First-principles data

Calculations on a Zn atom (bonded to 4 O; 3.55 Å from the defect) at interstitial H (charge -1; as H on metal; nearest metals Ga at 1.6 Å, Zn at 1.8 Å, Ga at 3.0 Å, Zn at 3.2 Å and Ga at 3.3 Å) in amorphous InGaZnO4 of low density (5.24 g/cm³) with r²SCAN (remark: such values missed their lab check; a learned potential made the glass; usually not the lowest form at this charge) yield a ⁶⁷Zn NQCC (C_Q) of -25.8 MHz and an asymmetry ηQ of the quadrupole coupling tensor of 0.26.